{"compound": "Ge (Fd-3m) with Se on 3.12% of the Ge sites (1.4×10²¹ cm⁻³)", "system": "periodic array of neutral dopants, at the undoped r2SCAN lattice", "method": "r²SCAN", "average relative lattice constant change expected on relaxing the supercell [%]": 0.531, "fractional lattice constant change divided by dopant number density [Å3]": 3.88}
{"compound": "GaAlAs2:C (P-4m2, 6.25% of As sites, [C] = 1.4×10²¹ cm⁻³)", "system": "ordered-alloy model, periodic arrangement of neutral dopant atoms, cell size and shape as in the undoped r2SCAN bulk", "method": "r²SCAN", "remark": "not checked against measurements", "average relative lattice constant change expected on relaxing the supercell [%]": -1.240, "c-axis lattice strain upon cell relaxation [%]": -1.239, "lattice strain perpendicular to the c axis upon cell relaxation [%]": -1.241, "fractional lattice constant change divided by dopant number density [Å3]": -9.06, "calculated change in Eg due only to the lattice strain from the dopants [eV]": 0.119}
{"compound": "Si3Ge:Pb (P-4m2, 12.5% of Ge sites, [Pb] = 1.5×10²¹ cm⁻³)", "system": "ordered-alloy model, periodic arrangement of neutral dopant atoms, cell size and shape as in the undoped r2SCAN bulk", "method": "r²SCAN", "remark": "not checked against measurements", "average relative lattice constant change expected on relaxing the supercell [%]": 0.652, "c-axis lattice strain upon cell relaxation [%]": 0.675, "lattice strain perpendicular to the c axis upon cell relaxation [%]": 0.641, "fractional lattice constant change divided by dopant number density [Å3]": 4.33, "calculated change in Eg due only to the lattice strain from the dopants [eV]": 0.042}
{"compound": "MgZnO2 (Pmc21) with Sn on 12.5% of the Zn sites (2.6×10²¹ cm⁻³)", "system": "ordered alloy, periodic array of neutral dopants, at the undoped r2SCAN lattice", "method": "r²SCAN", "remark": "not checked against measurements; the host is distorted throughout the cell", "average relative lattice constant change expected on relaxing the supercell [%]": 0.895, "lattice strain along a if the cell were freed [%]": 0.475, "b-axis strain for a fully relaxed cell [%]": 0.952, "c-axis lattice strain upon cell relaxation [%]": 1.257, "fractional lattice constant change divided by dopant number density [Å3]": 3.38, "calculated change in Eg due only to the lattice strain from the dopants [eV]": -0.098}
{"compound": "InGaZnO4:Pb (R3m) at a doping concentration of 7.7×10²⁰ cm⁻³ (6.25% of In replaced)", "system": "crystalline, separate Ga and Zn layers, periodic dopants (q = 0), cell fixed to the undoped r2SCAN lattice", "method": "r²SCAN", "remark": "not checked against measurements", "average relative lattice constant change expected on relaxing the supercell [%]": 0.186, "c-axis lattice strain upon cell relaxation [%]": 0.076, "lattice strain perpendicular to the c axis upon cell relaxation [%]": 0.241, "fractional lattice constant change divided by dopant number density [Å3]": 2.43, "calculated change in Eg due only to the lattice strain from the dopants [eV]": -0.019}
{"compound": "InSb:Zn (F-43m, N_Zn = 4.5×10²⁰ cm⁻³, 3.12% of In sites)", "system": "ordered neutral dopants, lattice constants fixed at pristine r2SCAN+rVV10 values", "method": "r²SCAN", "remark": "not checked against measurements", "average relative lattice constant change expected on relaxing the supercell [%]": -0.259, "fractional lattice constant change divided by dopant number density [Å3]": -5.75, "calculated change in Eg due only to the lattice strain from the dopants [eV]": 0.047}
{"compound": "substitutionally Re-doped HfS2 (P-3m1, 4.17% of Hf sites, 6.2×10²⁰ cm⁻³)", "system": "bulk layered phase, periodic dopants (q = 0), cell fixed to the undoped r2SCAN+rVV10 lattice", "method": "r2SCAN+rVV10", "remark": "not checked against measurements", "average relative lattice constant change expected on relaxing the supercell [%]": -0.200, "c-axis lattice strain upon cell relaxation [%]": -0.025, "lattice strain perpendicular to the c axis upon cell relaxation [%]": -0.287, "fractional lattice constant change divided by dopant number density [Å3]": -3.22, "calculated change in Eg due only to the lattice strain from the dopants [eV]": -0.021}
{"compound": "InAlP2 (space group P-4m2) in which Zn replaces 6.25% of the Al atoms (6.8×10²⁰ cm⁻³)", "system": "ordered-alloy model, periodic arrangement of neutral dopant atoms, cell size and shape as in the undoped r2SCAN bulk", "method": "r²SCAN", "remark": "not checked against measurements", "average relative lattice constant change expected on relaxing the supercell [%]": -0.012, "c-axis lattice strain upon cell relaxation [%]": 0.131, "lattice strain perpendicular to the c axis upon cell relaxation [%]": -0.084, "fractional lattice constant change divided by dopant number density [Å3]": -0.18, "calculated change in Eg due only to the lattice strain from the dopants [eV]": -0.008}
{"compound": "BAs:Sn (F-43m, N_Sn = 5.7×10²⁰ cm⁻³, 1.56% of B sites)", "system": "periodic arrangement of neutral dopant atoms, cell size and shape as in the undoped r2SCAN bulk", "method": "r²SCAN", "remark": "not checked against measurements", "average relative lattice constant change expected on relaxing the supercell [%]": 0.464, "fractional lattice constant change divided by dopant number density [Å3]": 8.13, "calculated change in Eg due only to the lattice strain from the dopants [eV]": 0.015}
{"compound": "C-substituted cubic BN (F-43m) ([C] = 5.3×10²¹ cm⁻³, 6.25% of B sites)", "system": "periodic doping, neutral charge state, lattice vectors held at pristine r2SCAN values, 3m symmetry at the dopant", "method": "r²SCAN", "remark": "not checked against measurements", "average relative lattice constant change expected on relaxing the supercell [%]": 0.198, "fractional lattice constant change divided by dopant number density [Å3]": 0.37, "calculated change in Eg due only to the lattice strain from the dopants [eV]": -0.008}
{"compound": "α-Ga2O3:Ta (R-3c) with Ta_Ga on 6.25% of Ga sites, 2.6×10²¹ cm⁻³", "system": "periodic arrangement of neutral dopant atoms, cell size and shape as in the undoped r2SCAN bulk", "method": "r²SCAN", "remark": "not checked against measurements", "average relative lattice constant change expected on relaxing the supercell [%]": 0.844, "c-axis lattice strain upon cell relaxation [%]": 0.857, "lattice strain perpendicular to the c axis upon cell relaxation [%]": 0.837, "fractional lattice constant change divided by dopant number density [Å3]": 3.25, "calculated change in Eg due only to the lattice strain from the dopants [eV]": -0.283}
{"compound": "Zn-substituted 3C-SiC (F-43m, 1.56% of the Si sublattice, dopant concentration 7.6×10²⁰ cm⁻³)", "system": "periodic arrangement of neutral dopant atoms, cell size and shape as in the undoped r2SCAN bulk", "method": "r²SCAN", "remark": "not checked against measurements", "average relative lattice constant change expected on relaxing the supercell [%]": 0.117, "fractional lattice constant change divided by dopant number density [Å3]": 1.55, "calculated change in Eg due only to the lattice strain from the dopants [eV]": 0.002}